First-principles data

Crystal  Space group  Theory  Bulk modulus [GPa]
TiVInC  P-6m2  DFT (PBEsol)  142